Simulation summary

We ran r2SCAN on IrGa in C2/m, #12 and found that its reflectance at a wavelength of 450 nm is 44 %, its reflectance at a wavelength of 550 nm is 50 %, its reflectance at a wavelength of 633 nm is 55 % and its reflectance at a wavelength of 650 nm is 55 %.
When C19H17N in P21 is calculated with r2SCAN+rVV10, the average volume per atom is 9.2 Å3/atom.
We ran r2SCAN on HfTa5B4 in P4/m and found that its Hf 5d PDOS per atom integrated over occupied states is 3.1, its hafnium 5d band centre (filled states only, Fermi level at zero) is -2.13 eV, its Ta 5d PDOS per atom integrated over occupied states is 3.9, its tantalum 5d band centre (filled states only, Fermi level at zero) is -2.51 eV, its B 2p PDOS per atom integrated over occupied states is 2.6 and its boron 2p band centre (filled states only, Fermi level at zero) is -3.52 eV.
We ran r2SCAN on Hf6NbIn5 in Cmmm and found that its unscreened plasma frequency is 2.62 eV, its rms band velocity at the Fermi level is 3.21 ×10⁵ m/s, its λ × ρ0 is 24.5 ×10⁻¹⁶ Ω m², its lowest plasma frequency ωp is 2.55 eV, its maximum plasma frequency is 2.66 eV and its ρ × λ (best axis) is 24.2 ×10⁻¹⁶ Ω m².